DFT results

According to r2SCAN meta-GGA, cubic SrSnO3 has a longitudinal sound speed in the polycrystalline material of 6.937 km s⁻¹, a polycrystalline transverse sound velocity of 4.026 km s⁻¹ and a θD from elastic constants of 559.4 K.
At the SevenNet-0 (machine-learned potential) level, the (11-20) face of In3AsSb2 in P-3m1, no. 164 (4.1 Å film) shows a surface energy per unit area of 0.19 J/m².